Calculated properties

bare W(110), HfCl4 adsorbed on a full inhibitor layer of iodoethane (bound by EtI → C2H4* + I* + ½ H2; 2.7 per nm²), less one molecule per cell,, 1.48 nm² cell, gas at 10 Pa by transition-state theory on optB88-vdW//r2SCAN+rVV10 (remark: not checked against measurements; the inhibitors move aside, over an unknown barrier; the reference layer relaxed to a lower form; with estimated vibrations) => log10 of the equilibrium site occupancy (fraction of sites) by the intact molecule at 250 °C, neglecting reactions -0.1
AlClF adsorbed on Al/Co-terminated CoAl(110) by RPBE//rev-vdW-DF2 (remark: the same calculation in rev-vdW-DF2 missed its lab check) => ΔE<sub>form</sub> (ref. Al(s), HCl(g), HF(g), H<sub>2</sub>(g)) -3.34 eV
H at an interstitial site in amorphous In-Ga-Zn oxide (In:Ga:Zn = 2:1:1 at. ratio) by DFT (r2SCAN) (remark: a learned potential made the glass; not checked against measurements) => standard deviation over sites of the lowest single-hop barrier for proton transfer to another O, charge +1 0.27 eV
wurtzite Al0.75Sc0.25N with compensating vacancies on 2.08% of the cation sites and compensating vacancies on 2.08% of the N sites, stress-free, one quasi-random Al35Sc12N47 cell by hybrid DFT (HSE06) => static dielectric constant perpendicular to c at fixed strain 8.95, static k value along c at fixed strain 12.89
NH adlayer on the Ru/Si-terminated RuSi(110) surface (CsCl structure), 0.97 nm² cell by optB88-vdW//rev-vdW-DF2 (remark: not checked against measurements; lies above a mixture of thinner and denser layers in rev-vdW-DF2) => adlayer formation energy per adsorbate at 6.2/nm², with gaseous NH<sub>3</sub> and H<sub>2</sub> as reference states -0.05 eV, adlayer formation energy per adsorbate at 8.2/nm², with gaseous NH<sub>3</sub> and H<sub>2</sub> as reference states -0.01 eV
gas-phase dissociative electron attachment e⁻ + MeCpH → MeCp + H⁻, parent molecule: 1-methylcyclopentadiene by r2SCAN-D4//ωB97X-D3(BJ) (remark: not checked against measurements) => thermodynamic threshold (T = 0 K) 2.51 eV
decomposition of adsorbed Hf(NH<sub>2</sub>)Cl to adsorbed HfCl and adsorbed NH<sub>2</sub> on Hf/N-terminated HfN(100) by RPBE//rev-vdW-DF2 (remark: this method puts whole depositions too far uphill; the program warned about an electronic state) => ΔE of reaction with adsorbates at infinite separation 1.41 eV
H2Se adsorbed on amorphous SiO2 with 4.1 OH per nm², coverage 0.69 per nm², intact by r2SCAN+rVV10 (remark: one small patch, and a learned potential made the glass; the surface is metastable, as it has a lower form) => shortest O-H···Se hydrogen bond length, from surface H to acceptor Se 2.38 Å, largest change in Se-H bond length on adsorption 0.004 Å
gaseous Mo(NtBu)2Br2, name: dibromobis(tert-butylimido)molybdenum by ωB97M-V//ωB97X-D3(BJ) => proportion of Mo 4d character in the extra electron's orbital in the optimised anion structure 62 %, proportion of Br 4p character in the extra electron's orbital in the optimised anion structure 17 %, proportion of N 2p character in the extra electron's orbital in the optimised anion structure 10 %, fraction of the relaxed anion's excess-electron orbital outside the occupied free-atom shells 6 %, RMS radius of the excess-electron orbital in the relaxed anion 1.8 Å
amorphous In-Ga-Zn-O (In:Ga:Zn = 5:1:6), Zn atom (neighbours O at 1.92, 2.00, 2.01 and 2.02 Å; nearest metal Zn at 2.86 Å; 3.33 Å from the defect) at an O vacancy (charge +2; the missing O was bonded to 1 In, 1 Ga and 1 Zn; nearest metals Zn at 2.4 Å, Ga at 2.7 Å, In at 2.8 Å, Zn at 3.2 Å and Zn at 3.3 Å) by HSE06 ΔSCF on r2SCAN geometries (remark: not checked against measurements; a learned potential made the glass; without the cell's charged background, about 0.2 eV higher per unit of positive charge) => Zn 2p core-level binding energy shift relative to the Zn average in the defect-free film -0.32 eV
gas-phase reaction HfCl3(Me-amd) → HfCl3 + Me-amd, Me-amd: N,N'-dimethylacetamidinato by PBE0-D3(BJ) => shortest Hf–N bond distance to the departing ligand in the reactant 2.149 Å, longest Hf-N bond length to the leaving ligand in the reactant 2.191 Å, Wiberg-Mayer bond order to the leaving group (total) 1.15, q<sub>Bader</sub>(leaving ligand) in the reactant -0.54 e, unrelaxed electronic dissociation energy 566 kJ/mol
low-density a-InGaZnO<sub>4</sub> model with ρ = 5.53 g·cm⁻³, interstitial H (charge 0; with a neutral H atom or a hole on O) by HSE06 on r2SCAN geometries (remark: not checked against measurements; a learned potential made the glass; such forms are almost never the stable ones; most sites ionize in HSE06) => total In, Ga and H hyperfine broadening of the ESR signal (1σ), average of 10 sites 19.3 mT, standard deviation σ of the entire electron paramagnetic resonance spectrum due to indium, gallium and hydrogen hyperfine splittings, smallest of 10 sites 12.2 mT, highest root-mean-square width of the overall ESR hyperfine envelope from In, Ga and H nuclei among 10 sites 32.8 mT, 1σ variation in the total rms hyperfine broadening of the ESR spectrum by In, Ga and H nuclei over 10 sites 6.5 mT
Al on W's site in a stack of amorphous SiO2 between W(110) electrodes with 1.8 more O per nm², in the electrode's outer plane at interface 1, at a site bonded to 2 O + 8 W, 8.8×10¹³ per cm² by hybrid DFT (HSE06) (remark: one site in one model) => QTAIM atomic charge of Al 1.62 e
the gas-phase dissociative electron attachment e⁻ + SnH3 → SnH2 + H⁻ by B2GP-PLYP-D3(BJ)//ωB97X-D3(BJ) (remark: not checked against measurements) => thermodynamic threshold (T = 0 K) 1.43 eV
Pca2_1 ZrO<sub>2</sub>:V with 12.5% V and 3.12% charge-compensating vacancies, both on the cation sublattice, stress-free, one quasi-random Zr27V4O64 cell, lowest unconstrained path found for polarization reversal in 32 formula units by DFT-PBEsol (remark: not checked against measurements) => polarization switching barrier 29.6 meV per formula unit
hydrogen-terminated silicon (100)-(2×1) with one hydrogen atom at each end of every dimer, band of the symmetric Si-C stretch of CH3 bonded to Si (one mode per cell) at the reacting site after the step Si-H* + SiMe3(NMe2) → Si-SiMe3* + HNMe2, 1.2 nm² cell by r2SCAN+rVV10 (remark: not checked against measurements; this method's intensities are noisy on Si and Ge, and weak ones by twofold or more; the product may have lower forms) => IR intensity per cell from the dynamic dipole normal to the surface 6.1 km/mol
N<sub>2</sub>H<sub>4</sub> on Ru(0001)-(1×1)-H with H in fcc hollow sites, coverage 0.99 per nm², intact by RPBE (remark: not checked against measurements) => adsorption energy, negative when adsorption is favourable 0.02 eV
gas-phase reaction SiMe4 + NH3 → SiMe3(NH2) + CH4 by CCSD(T)//PBE0-D3(BJ) => reaction enthalpy change, ΔH<sub>rxn</sub> (298 K) -57.4 kJ/mol
body-centered cubic molybdenum, vacancy-assisted diffusion of substitutional Sn on Mo sites, path: the lowest for long-range travel by DFT-PBEsol (remark: this method missed its lab check) => lowest principal value of the migration dipole tensor, P<sub>saddle</sub> − ⟨P<sub>ground</sub>⟩ with the ground state averaged over its orientations (positive when it dilates the lattice) -3.6 eV, intermediate principal value of the saddle-point elastic dipole tensor relative to the orientation-averaged ground state (positive = expansive) 0.7 eV, largest eigenvalue of ΔP<sub>ij</sub> = P<sub>ij</sub>(saddle) − ⟨P<sub>ij</sub>(ground state)⟩ averaged over orientations (positive for lattice expansion) 3.9 eV
otherwise H-terminated Ge(110), band of the symmetric Ge-H stretch of GeH3 bonded to Ge (one mode per cell) at the reacting site before the step GeH3* → GeH* + H2(g) (at two bonded surface atoms (Ge-GeH3 and Ge-H)), 1.4 nm² cell by rev-vdW-DF2 (remark: not checked against measurements) => IR intensity per cell from the dynamic dipole normal to the surface 44 km/mol
ZrO<sub>2</sub> in space group Pca2₁ (No. 29), stress-free by DFT-PBEsol => ε<sub>r</sub>^S (static, mean) 26.4, κ along the long axis a (static, fixed strain) 22.7, static dielectric tensor component ε<sub>22</sub> at constant strain 29.0, polar-axis (c) static dielectric constant, strain-clamped 27.4
CoSi2 (Fm-3m), slip by 1/2[110] on (001), between atomic planes 1.33 Å apart by DFT (r2SCAN) (remark: not checked against measurements) => γ<sub>usf</sub> with in-plane atomic positions held fixed and relaxation along the plane normal 3174 mJ/m², position of the unstable stacking fault as a fraction of the slip vector (normal relaxation only) 0.5, maximum restoring stress, relaxation along the plane normal only 26.15 GPa
amorphous In-Zn oxide (In:Zn = 5:1), In atom (neighbours O at 2.09, 2.13, 2.18, 2.18 and 2.18 Å; H at 1.87 Å; nearest metal In at 3.13 Å; 1.87 Å from the defect) at an O vacancy holding one H (charge -1; as H on metal; the missing O was bonded to 3 In; nearest metals In at 1.9 Å, In at 2.0 Å, In at 2.4 Å, In at 2.7 Å and Zn at 4.0 Å) by HSE06 ΔSCF on r2SCAN geometries (remark: not checked against measurements; a learned potential made the glass; the structure isn't a minimum in HSE06; it may ionize in a larger cell; metals trap two of the electrons, and in HSE06 such forms are almost never as stable as charge +1; without the cell's charged background, about 0.2 eV higher per unit of positive charge) => In 3d core-level binding energy shift relative to the In average in the defect-free film -0.66 eV
reaction of adsorbed Al(N(CH<sub>3</sub>)<sub>2</sub>)2 with adsorbed NiCl<sub>2</sub> to give adsorbed Al(N(CH<sub>3</sub>)<sub>2</sub>)2Cl and NiCl on the Al/Ni-terminated (110) surface of NiAl by rev-vdW-DF2 => Ni-Cl bond length in the transition state (breaking bond) 2.54 Å, d<sub>TS</sub>(Al-Cl), forming bond 2.92 Å, absolute value of the transition-state imaginary frequency, frozen slab 65 1/cm, net charge on the adsorbate at the saddle point (Bader partitioning) -1.09 e, ZPE correction to the forward barrier 0.02 eV
amorphous In-Zn-O with In:Zn = 1:1, O atom (bonded to 3 In and 1 Zn; 2.68 Å from the defect) at interstitial H (charge -1; as a hydroxyl; nearest metals In at 2.6 Å, In at 2.6 Å, Zn at 2.7 Å, In at 2.7 Å and Zn at 2.7 Å) by LAK on r2SCAN geometries (remark: such values missed their lab check; a learned potential made the glass; the structure isn't a minimum in HSE06; it may ionize in a larger cell; metals trap two of the electrons, and in HSE06 such forms are almost never as stable as charge +1; includes a lasting rearrangement of the glass) => ¹⁷O quadrupole coupling C_Q (eQV_zz/h) -2.32 MHz
H-atom loss on electron ionization of gaseous GaH<sub>3</sub>(CO) (products: GaH<sub>2</sub>(CO)⁺ + H + 2 e⁻) by B2GP-PLYP-D3(BJ)//ωB97X-D3(BJ) (remark: not checked against measurements) => thermodynamic threshold (T = 0 K) 9.84 eV
a free-standing (010) film of 8 cation layers cut from polar orthorhombic (Pca21) Hf0.5Zr0.5O2, polar axis c, Hf and Zr in alternate planes, bare by one-shot HSE06 on r2SCAN+rVV10 orbitals and geometries (remark: this method missed its lab check; the k-mesh can miss a band edge) => IE from the bulk valence band edge (two-face mean) 8.43 eV
amorphous Al2O3 with 7.2 OH per nm², reaction O-H* + Hf(NMe2)4 → O-Hf(NMe2)3* + HNMe2 (Hf(NMe2)4 = tetrakis(dimethylamido)hafnium) at a full inhibitor layer of ethanol (bound by EtOH + OH* → C2H5O* + H2O; 5.4 per nm²), 1.11 nm² cell, gas at 10 Pa by transition-state theory on ωB97M-V//r2SCAN+rVV10 (remark: not checked against measurements; a surface atom is drawn up, over an unknown barrier; from a constrained structure, not a true saddle; one patch of a glass that a learned potential made; the slab has a lower form; the top may be a constrained point on the way into the layer; with estimated vibrations) => log10 of the net turnover frequency in s⁻¹ at 150 °C, neglecting competing reactions -10.3, log10 of the net turnover frequency in s⁻¹ at 250 °C, neglecting competing reactions -9.4, log10 of the net turnover frequency in s⁻¹ at 350 °C, neglecting competing reactions -8.7
Al(N(CH<sub>3</sub>)<sub>2</sub>)(acac)* decomposition to Al(N(CH<sub>3</sub>)<sub>2</sub>)* + acac* over IrAl(110) (Al/Ir-terminated), acac: acetylacetonate by RPBE//rev-vdW-DF2 (remark: this method puts whole depositions too far uphill) => ΔE of reaction with adsorbates at infinite separation 1.33 eV
cubic gallium phosphide (GaP) (F-43m), 1/2⟨110⟩{001} edge dislocation, Burgers vector 1/2⟨110⟩, line along ⟨110⟩, glide plane (001), core structure: 5/7 ring, dipole array with cores 19 Å apart by DFT (r2SCAN) (remark: not checked against measurements; depends a little on where the elastic correction puts the line; the crystal between the cell's cores is strongly sheared) => mean core energy of the Ga and P cores for a core radius of one Burgers vector 0.278 eV/Å
cleavage of the Ta–O bond by aqueous H<sub>2</sub>PO<sub>4</sub>⁻ in the TaO(OH)<sub>2</sub>-OTaO(OH)<sub>2</sub> cluster model of Ta<sub>2</sub>O<sub>5</sub>, 3 further explicit waters, etchant at 1 mol/L, a path on which the metal first binds the new group by ωB97M-V/C-PCM//B3LYP-D4 (remark: this method missed its lab check; in ωB97M-V/SMD it lies below a neighboring minimum, so is no barrier from that side; includes the metal's uptake of water; the metal may hold too few waters; forms with a further bridge, which can be much lower, were left out) => Gibbs free energy change from the isolated reactants to transition state 3 (tantalum–oxygen bond scission) at 25 °C -62.1 kJ/mol
zircon-type ZrSiO<sub>4</sub>, Ga substituting for Zr (Ga<sub>Zr</sub>) by hybrid DFT (HSE06) => r<sub>min</sub>(Ga–O), charge state q = +1 1.93 Å, displacement of Ga from the lattice site in charge state +1 0.43 Å, r<sub>min</sub>(Ga–O), charge state q = -1 2.05 Å, displacement of Ga from the lattice site in charge state -1 0.05 Å, r<sub>min</sub>(Ga–O), charge state q = -3 2.31 Å, displacement of Ga from the lattice site in charge state -3 0.00 Å